Simulation summary

Within r²SCAN with HSE06 band edges, the amorphous zirconia–largely disordered Ti$_{3}$Ni interface, interfacial oxygen 2 nm⁻² (remark: a learned potential made the glass; doubtful) is found to have an E$_{F}$ − E$_{v}$ at the interface of 4.289 eV. Within r²SCAN with HSE06 band edges, the amorphous hafnium oxide–largely disordered CrHf interface, interfacial oxygen 4.5 nm⁻² (remark: a learned potential made the glass; doubtful) is found to have an E$_{F}$ − E$_{v}$ at the interface of 4.42 eV. the amorphous hafnium silicate–crystalline TiZrC$_{2}$ interface, interfacial oxygen 4.5 nm⁻² was studied in r²SCAN with HSE06 band edges (remark: a learned potential made the glass; doubtful), where its E$_{F}$ − E$_{v}$ at the interface equals 4.77 eV. Within r²SCAN with HSE06 band edges, Fe3Mg on amorphous Al2O3 (remark: a learned potential made the glass; doubtful) is found to have an E$_{F}$ − E$_{v}$ at the interface of 4.828 eV. Within r²SCAN+rVV10 with HSE06 band edges, P4/nmm HfSiS(001) on I-43d Bi4Si3O12(100) (remark: this method failed a lab check: a barrier's change between two metals on one substrate) is found to have an E$_{F}$ − E$_{v}$ at the interface of 2.84 eV. Within r²SCAN with HSE06 band edges, the amorphous zirconia–crystalline HfScN$_{2}$ interface, interfacial oxygen 4.5 nm⁻² (remark: a learned potential made the glass; doubtful) is found to have an E$_{F}$ − E$_{v}$ at the interface of 3.673 eV. Within r²SCAN with hybrid band edges, amorphous Zr0.7Nb0.3O1.31N0.56 on 4H-SiC (remark: a learned potential made the glass) is found to have a barrier height for holes going from 4H-SiC to Zr$_{0.7}$Nb$_{0.3}$O$_{1.31}$N$_{0.56}$ of 1.125 eV. Within r²SCAN with hybrid band edges, amorphous Hf0.6Mg0.4O1.6 on 4H-SiC (remark: a learned potential made the glass) is found to have a barrier height for holes going from 4H-SiC to Hf$_{0.6}$Mg$_{0.4}$O$_{1.6}$ of 2.297 eV. amorphous Ti0.6Be0.4O1.6 on GaN was studied in r²SCAN with hybrid band edges (remark: a learned potential made the glass), where its barrier height for holes going from GaN to Ti$_{0.6}$Be$_{0.4}$O$_{1.6}$ equals 1.095 eV. Within r²SCAN with HSE06 band edges, the amorphous alumina–crystalline V$_{3}$ZrN$_{4}$ interface, interfacial oxygen 2 nm⁻² (remark: a learned potential made the glass; doubtful) is found to have an E$_{F}$ − E$_{v}$ at the interface of 4.102 eV. Within r²SCAN with HSE06 band edges, the amorphous hafnium oxide–crystalline TiVN$_{2}$ interface, interfacial oxygen 4.5 nm⁻² (remark: a learned potential made the glass; doubtful) is found to have an E$_{F}$ − E$_{v}$ at the interface of 2.736 eV. Within r²SCAN with HSE06 band edges, the amorphous zirconia–Hf$_{3}$Ta interface (remark: a learned potential made the glass; doubtful) is found to have an E$_{F}$ − E$_{v}$ at the interface of 4.226 eV.